Crystal	Case	Theory	Remark	Result
amorphous HfO2 with 6.7 F per nm²	reaction MoCl5 → MoCl4* + Cl* at a full inhibitor layer of (dimethylamino)trimethylsilane (bound by SiMe3(NMe2) + F* → C2H6N* + SiC3H9F; 2.5 per nm²), 1.19 nm² cell, gas at 10 Pa	transition-state theory on r²SCAN+rVV10	not checked against measurements; a surface atom is drawn up, over an unknown barrier; one patch of a glass that a learned potential made; the product can fall back, so it assumes a further step that takes 1 s; the slab has a lower form; with estimated vibrations	log10 of the net rate per site in s⁻¹ at 250 °C, for this reaction in the absence of competing ones -0.8; log10 of the net rate per site in s⁻¹ at 400 °C, for this reaction in the absence of competing ones -3.3; log10 of the net rate per site in s⁻¹ at 550 °C, for this reaction in the absence of competing ones -5.1
clean ruthenium (0001) surface	reaction Ru(EtCp)2 → C14H17Ru* + H* (by C-H scission; Ru(EtCp)2 = bis(ethylcyclopentadienyl)ruthenium) at a full inhibitor layer of octylphosphonic acid (bound by OctPO3H2 → PC8H18O3* + ½ H2; 5.7 per nm²), less one molecule per cell,, 1.57 nm² periodic slab, gas held at 10 Pa	transition-state theory on r²SCAN+rVV10	not checked against measurements; from a constrained structure, not a true saddle; the final products' energy is unknown; the reference layer relaxed to a lower form; with estimated vibrations	log10 of the net rate per site in s⁻¹ at 150 °C, for this reaction in the absence of competing ones -31.3; log10 of the net rate per site in s⁻¹ at 250 °C, for this reaction in the absence of competing ones -25.6; log10 of the net rate per site in s⁻¹ at 350 °C, for this reaction in the absence of competing ones -21.7
clean tungsten (110) surface	reaction Mo(PhEt)2 → C16H19Mo* + H* (by C-H scission; Mo(PhEt)2 = bis(ethylbenzene)molybdenum) at a full inhibitor layer of butanethiol (bound by BuSH → C4H9S* + ½ H2; 6.1 per nm²), 1.48 nm² periodic slab, gas held at 10 Pa	transition-state theory on optB88-vdW//r²SCAN+rVV10	not checked against measurements; a structure isn't fully relaxed; from a constrained structure, not a true saddle; the final products' energy is unknown; the inhibitors move aside, over an unknown barrier; with estimated vibrations	log10 of the net rate per site in s⁻¹ at 150 °C, for this reaction in the absence of competing ones -70.3; log10 of the net rate per site in s⁻¹ at 250 °C, for this reaction in the absence of competing ones -57.4; log10 of the net rate per site in s⁻¹ at 350 °C, for this reaction in the absence of competing ones -48.7
amorphous SiO2 with 4.1 F per nm²	reaction RuCp2 → Ru(C5H5)* + C5H5* (opening one of the surface's Si-O bonds; RuCp2 = bis(cyclopentadienyl)ruthenium), 1.45 nm² cell, gas at 10 Pa	transition-state theory on r²SCAN+rVV10	this method missed its lab check on sticking probabilities; one patch of a glass that a learned potential made; the product can fall back, so it assumes a further step that takes 1 s; the slab has a lower form	log10 of the net rate per site in s⁻¹ at 150 °C, for this reaction in the absence of competing ones -44.6; log10 of the net rate per site in s⁻¹ at 250 °C, for this reaction in the absence of competing ones -38.4; log10 of the net rate per site in s⁻¹ at 350 °C, for this reaction in the absence of competing ones -34.1; log10 of the net rate per site in s⁻¹ at 450 °C, for this reaction in the absence of competing ones -31.0
clean TiN(100)	reaction [C4H10N]* + MoCl5 → Cl* + [C4H10N]MoCl4* at a full inhibitor layer of butylamine (bound by BuNH2 → C4H10N* + ½ H2; 5.6 per nm²), less one molecule per cell,, 1.78 nm² periodic slab, gas held at 10 Pa	transition-state theory on r²SCAN+rVV10	not checked against measurements; from a constrained structure, not a true saddle; in the adsorbed product the ligand only bridges to the surface; no saddle was found; the product can fall back, so it assumes a further step that takes 1 s; the separated products may be too high; with estimated vibrations	log10 of the net rate per site in s⁻¹ at 250 °C, for this reaction in the absence of competing ones -4.4; log10 of the net rate per site in s⁻¹ at 400 °C, for this reaction in the absence of competing ones -3.4; log10 of the net rate per site in s⁻¹ at 550 °C, for this reaction in the absence of competing ones -2.8
wurtzite CoO(0001) with 5.7 bridging OH per nm² (a model of cobalt's native oxide)	reaction Ru(tmm)(CO)3 → Ru(tmm)(CO)2* + CO (Ru(tmm)(CO)3 = tricarbonyl(trimethylenemethane)ruthenium) at a full inhibitor layer of aniline (bound by aniline + OH* → C6H6N* + H2O; 3.6 per nm²), less one molecule per cell,, 1.40 nm² cell, gas at 10 Pa	transition-state theory on r²SCAN+rVV10	not checked against measurements; from a constrained structure, not a true saddle; other bonds change too; with estimated vibrations	log10 of the net rate per site in s⁻¹ at 150 °C, for this reaction in the absence of competing ones -10.1; log10 of the net rate per site in s⁻¹ at 250 °C, for this reaction in the absence of competing ones -8.3; log10 of the net rate per site in s⁻¹ at 350 °C, for this reaction in the absence of competing ones -7.0
a-Si3N4 with an areal density of 4.3 per nm² for NH2 and 4.3 per nm² for NH	reaction N-H* + Ru(EtCp)2 → N-Ru(EtCp)* + EtCpH (Ru(EtCp)2 = bis(ethylcyclopentadienyl)ruthenium) at a full inhibitor layer of octylphosphonic acid (bound by OctPO3H2 + NH2* → PC8H18O3* + NH3; 4.3 per nm²), 1.16 nm² periodic slab, gas held at 10 Pa	transition-state theory on rev-vdW-DF2//r²SCAN+rVV10	not checked against measurements; from a constrained structure, not a true saddle; its edge-sharing tetrahedra may be unusually reactive; one patch of a glass that a learned potential made; other bonds change too; the final products' energy is unknown; the slab has a lower form; with estimated vibrations	log10 of the net rate per site in s⁻¹ at 150 °C, for this reaction in the absence of competing ones -96.3; log10 of the net rate per site in s⁻¹ at 250 °C, for this reaction in the absence of competing ones -78.2; log10 of the net rate per site in s⁻¹ at 350 °C, for this reaction in the absence of competing ones -65.8
hydrogen-terminated 4H-SiC(0001) surface with one H bonded to each topmost Si	reaction Si-H* + Hf(NEtMe)4 → Si-NEtMe* + HfH(NEtMe)3 (Hf(NEtMe)4 = tetrakis(ethylmethylamido)hafnium), 1.56 nm² periodic slab, gas held at 10 Pa	transition-state theory on rev-vdW-DF2//r²SCAN+rVV10	this method missed its lab check on sticking probabilities; a lower path may exist; on the hexagonally stacked one of this polytype's two terraces; with estimated vibrations	log10 of the net rate per site in s⁻¹ at 150 °C, for this reaction in the absence of competing ones -31.0; log10 of the net rate per site in s⁻¹ at 250 °C, for this reaction in the absence of competing ones -26.1; log10 of the net rate per site in s⁻¹ at 350 °C, for this reaction in the absence of competing ones -22.7; log10 of the net rate per site in s⁻¹ at 450 °C, for this reaction in the absence of competing ones -20.2
clean copper (111) surface	reaction Ru(EtCp)2 → C14H17Ru* + H* (by C-H scission; Ru(EtCp)2 = bis(ethylcyclopentadienyl)ruthenium) at a full inhibitor layer of butanoic acid (bound by nPrCOOH → C4H7O2* + ½ H2; 6.1 per nm²), less one molecule per cell,, 1.48 nm² periodic slab, gas held at 10 Pa	transition-state theory on r²SCAN+rVV10	not checked against measurements; an unconfirmed saddle; assumes that the H is carried off; the inhibitors move aside, over an unknown barrier; with estimated vibrations	log10 of the net rate per site in s⁻¹ at 150 °C, for this reaction in the absence of competing ones -17.2; log10 of the net rate per site in s⁻¹ at 250 °C, for this reaction in the absence of competing ones -14.0; log10 of the net rate per site in s⁻¹ at 350 °C, for this reaction in the absence of competing ones -11.8
bare Mo(110)	reaction [C4H9O3P]H* + MoF6 → [C4H9O3P]MoF5* + HF at a full inhibitor layer of butylphosphonic acid (bound by BuPO3H2 → PC4H10O3* + ½ H2; 5.9 per nm²), 1.54 nm² cell, gas at 10 Pa	transition-state theory on rev-vdW-DF2//r²SCAN+rVV10	not checked against measurements; each molecule is taken to wait as the bound ion; from a constrained structure, not a true saddle; its electronic state is in doubt; the adsorbed precursor is ionized, so this holds only at about one per cell; the final products' energy is unknown; with estimated vibrations	log10 of the net rate per site in s⁻¹ at 250 °C, for this reaction in the absence of competing ones -34.4; log10 of the net rate per site in s⁻¹ at 400 °C, for this reaction in the absence of competing ones -26.3; log10 of the net rate per site in s⁻¹ at 550 °C, for this reaction in the absence of competing ones -21.3
clean rhodium (111) surface	reaction MoO2Cl2 → MoOCl2* + O*, 0.99 nm² periodic slab, gas held at 10 Pa	transition-state theory on r²SCAN+rVV10	this method missed its lab check on sticking probabilities; r2SCAN+rVV10's magnetism here may be an artefact; the product can fall back, so it assumes a further step that takes 1 s; with estimated vibrations	log10 of the net rate per site in s⁻¹ at 150 °C, for this reaction in the absence of competing ones -3.9; log10 of the net rate per site in s⁻¹ at 250 °C, for this reaction in the absence of competing ones -3.2; log10 of the net rate per site in s⁻¹ at 350 °C, for this reaction in the absence of competing ones -2.7; log10 of the net rate per site in s⁻¹ at 450 °C, for this reaction in the absence of competing ones -2.3
bare Si-Co-Si-terminated CoSi2(111) surface	reaction [C6H5N]H* + Hf(NMe2)4 → [C6H5N]Hf(NMe2)3* + HNMe2 (Hf(NMe2)4 = tetrakis(dimethylamido)hafnium) at a full inhibitor layer of aniline (bound by aniline → C6H6N* + H*; 3.6 per nm²), 1.10 nm² periodic slab, gas held at 10 Pa	transition-state theory on r²SCAN+rVV10	not checked against measurements; from a constrained structure, not a true saddle; the final products' energy is unknown; with estimated vibrations	log10 of the net rate per site in s⁻¹ at 150 °C, for this reaction in the absence of competing ones -64.1; log10 of the net rate per site in s⁻¹ at 250 °C, for this reaction in the absence of competing ones -53.4; log10 of the net rate per site in s⁻¹ at 350 °C, for this reaction in the absence of competing ones -46.1
MoO2(acac)2-exposed amorphous Ta2O5 (4.7 OH·nm⁻²) carrying O-MoO2(acac)* from reaction with O-H*, with Hacac released	reaction MoO2(acac)* + H2 → MoHO2* + Hacac, 1.27 nm² periodic slab, gas held at 10 Pa	transition-state theory on rev-vdW-DF2//r²SCAN+rVV10	not checked against measurements; one patch of a glass that a learned potential made; the precursor's own reaction is doubtful; the reference surface relaxed to a lower form; the slab has a lower form	log10 of the net rate per site in s⁻¹ at 150 °C, for this reaction in the absence of competing ones -12.4; log10 of the net rate per site in s⁻¹ at 250 °C, for this reaction in the absence of competing ones -9.5; log10 of the net rate per site in s⁻¹ at 350 °C, for this reaction in the absence of competing ones -7.5; log10 of the net rate per site in s⁻¹ at 450 °C, for this reaction in the absence of competing ones -6.0
a-WO3 surface (4.1 OH nm⁻²) representing the native oxide of tungsten	reaction O-H* + HfCl4 → O-HfCl3* + HCl at a full inhibitor layer of trimethoxy(propyl)silane (bound by Si(nPr)(OMe)3 + H* → SiC5H13O2* + CH4O; 2.0 per nm²), 1.46 nm² periodic slab, gas held at 10 Pa	transition-state theory on ωB97M-V//r²SCAN+rVV10	not checked against measurements; a higher saddle may lie on the way; an unconfirmed saddle; one patch of a glass that a learned potential made; with estimated vibrations	log10 of the net rate per site in s⁻¹ at 150 °C, for this reaction in the absence of competing ones -1.2; log10 of the net rate per site in s⁻¹ at 250 °C, for this reaction in the absence of competing ones -1.1; log10 of the net rate per site in s⁻¹ at 350 °C, for this reaction in the absence of competing ones -1.0
amorphous Al2O3 with 7.2×10¹⁴ OH/cm²	reaction O-H* + MoF6 → O-MoF5* + HF at a full inhibitor layer of acetic acid (bound by AcOH + OH* → C2H3O2* + H2O; 5.4 per nm²), 1.11 nm² periodic slab, gas held at 10 Pa	transition-state theory on r²SCAN+rVV10	not checked against measurements; from a constrained structure, not a true saddle; one patch of a glass that a learned potential made; the constraint may raise the top; the inhibitors move aside, over an unknown barrier; the reference layer relaxed to a lower form; the slab has a lower form; the true top may be higher; with estimated vibrations	log10 of the net rate per site in s⁻¹ at 250 °C, for this reaction in the absence of competing ones -22.5; log10 of the net rate per site in s⁻¹ at 400 °C, for this reaction in the absence of competing ones -17.7; log10 of the net rate per site in s⁻¹ at 550 °C, for this reaction in the absence of competing ones -14.6
clean NiAl(110)	reaction Hf(MeCp)2Me(OMe) → C14H19HfO* + H* (by C-H scission; Hf(MeCp)2Me(OMe) = methoxo(methyl)bis(methylcyclopentadienyl)hafnium), 0.92 nm² periodic slab, gas held at 10 Pa	transition-state theory on r²SCAN+rVV10	this method missed its lab check on sticking probabilities; assumes that the H is carried off	log10 of the net rate per site in s⁻¹ at 150 °C, for this reaction in the absence of competing ones 0.1; log10 of the net rate per site in s⁻¹ at 250 °C, for this reaction in the absence of competing ones -0.6; log10 of the net rate per site in s⁻¹ at 350 °C, for this reaction in the absence of competing ones -1.0; log10 of the net rate per site in s⁻¹ at 450 °C, for this reaction in the absence of competing ones -1.3
disordered RuO2 layer on Ru(0001), with 3.8 OH per nm² (a model of ruthenium's native oxide)	reaction O-H* + HfCpCl3 → O-HfCl3* + CpH (HfCpCl3 = trichloro(cyclopentadienyl)hafnium), 1.57 nm² periodic slab, gas held at 10 Pa	transition-state theory on optB88-vdW//r²SCAN+rVV10	r2SCAN+rVV10 missed its lab check on sticking probabilities; a structure isn't fully relaxed; includes a change of the surface's moments; its electronic state is in doubt; one patch of a glass that a learned potential made	log10 of the net rate per site in s⁻¹ at 150 °C, for this reaction in the absence of competing ones 2.8; log10 of the net rate per site in s⁻¹ at 250 °C, for this reaction in the absence of competing ones 4.0; log10 of the net rate per site in s⁻¹ at 350 °C, for this reaction in the absence of competing ones 4.0; log10 of the net rate per site in s⁻¹ at 450 °C, for this reaction in the absence of competing ones 4.0